| Crystal | Space group | System | Theory | l = 1 component of the spin population in the atom's PAW sphere [electrons] |
|---|---|---|---|---|
| α-Al2O3 | R-3c | Mg_Al defect, charge 0, spin 1/2, about C1 symmetry, nucleus: O with 3 Al at 1.84 to 1.91 Å and 1 Mg at 2.10 Å, 2.68 Å from the atom with the most spin | HSE06 | 0.022 |
| wurtzite GaN | - | Cu_Ga defect, charge +1, spin 3/2, about C3v symmetry, nucleus: N with 1 Cu at 1.96 Å and 3 Ga at 1.97 Å, 1.96 Å from the atom with the most spin | HSE06 | 0.301 |